Computed values

| formula | symmetry | theory | E_form [eV per atom] | lab value |
|---|---|---|---|---|
| AgHgTeI | Pmma, #51 | HSE06+D3 | -0.2 | - |
| Sc4SnO | C2/c | DFT-r2SCAN | -1.3 | - |
| Lu17Ga18HfO53N | P3m1, #156 | DFT-r2SCAN | -2.9 | - |
| Zn6CF16 | I-43m | DFT-r2SCAN | -2.3 | - |
| Al3VO6 | C2/m, #12 | r²SCAN+U | -3.1 | - |
| ThSbSe | P4/nmm, #129 | DFT-r2SCAN | -1.4 | - |
| Rb2HfTe3 | P21/c, #14 | r²SCAN+rVV10 | -1.2 | - |
| ScAl3N4 | Cm, #8 | r²SCAN+rVV10 | -1.7 | - |
| Hf2Bi | I4/mmm, #139 | DFT-r2SCAN | -0.2 | - |
| YFeAl2 | Cmcm, #63 | DFT-r2SCAN | -0.3 | - |
| CuGa2O4 | P21/m | r²SCAN+U+rVV10 | -1.8 | CuGa2O4 (Fd-3m): formation enthalpy = -1228 kJ/mol (298 K) |
| Sc17Ti4Ta4C21 | P-1, #2 | DFT-r2SCAN | -0.7 | - |